{"compound": "rhombohedral NiPt", "space_group": "R-3m, no. 166", "method": "AM05", "average volume per atom [A^3/atom]": 13}